Within DFT-r2SCAN, Pd₁₄ZnBi in #123 is found to have an ε1 at 633 nm of -13 and an imaginary part of the relative permittivity at 633 nm of 20.
Y2NiSn6 in Cmmm was studied in DFT-r2SCAN, where its ε1 at 633 nm equals -4.2 and its imaginary part of the relative permittivity at 633 nm equals 24.
Within DFT-r2SCAN, Ni₄PdN in #15 is found to have an ε1 at 633 nm of -5.7 and an imaginary part of the relative permittivity at 633 nm of 20.
Within DFT-r2SCAN, Sm₄Co₃Ga₁₆ in #123 is found to have an ε1 at 633 nm of 5.3 and an imaginary part of the relative permittivity at 633 nm of 31.
Within DFT-r2SCAN, V₄WCr₃ in #47 is found to have an ε1 at 633 nm of 10 and an imaginary part of the relative permittivity at 633 nm of 26.
La₂YCBi in #123 was studied in r2SCAN+rVV10, where its ε1 at 633 nm equals 1.6 and its imaginary part of the relative permittivity at 633 nm equals 6.4.
Within DFT-r2SCAN, Cu12Au3Ga in P4/mmm is found to have an ε1 at 633 nm of -12 and an imaginary part of the relative permittivity at 633 nm of 7.8.
Nb₂Te₃ in #11 was studied in DFT-r2SCAN, where its ε1 at 633 nm equals 11 and its imaginary part of the relative permittivity at 633 nm equals 13.
Within DFT-r2SCAN, Ti₂Ni₃CuAl₂ in #156 is found to have an ε1 at 633 nm of 10 and an imaginary part of the relative permittivity at 633 nm of 30.
Within DFT-r2SCAN, LaSc₂NiRh₂Sn₃ in #38 is found to have an ε1 at 633 nm of 4.6 and an imaginary part of the relative permittivity at 633 nm of 22.
cubic Laves phase PuNi₂ in #227 was studied in DFT-r2SCAN, where its ε1 at 633 nm equals -5.2 and its imaginary part of the relative permittivity at 633 nm equals 27.
Within DFT-r2SCAN, TaVNi in #38 is found to have an ε1 at 633 nm of -3.2 and an imaginary part of the relative permittivity at 633 nm of 28.
Within DFT-r2SCAN, ScCu₂Zn₉ in #191 is found to have an ε1 at 633 nm of -12 and an imaginary part of the relative permittivity at 633 nm of 31.
Within DFT-r2SCAN, LaMgPd in #189 is found to have an ε1 at 633 nm of -9.8 and an imaginary part of the relative permittivity at 633 nm of 14.
YMgZn₄ in #216 was studied in DFT-r2SCAN, where its ε1 at 633 nm equals -22 and its imaginary part of the relative permittivity at 633 nm equals 29.
Within DFT-r2SCAN, LaNiC2 in Cc is found to have an ε1 at 633 nm of 9.7 and an imaginary part of the relative permittivity at 633 nm of 16.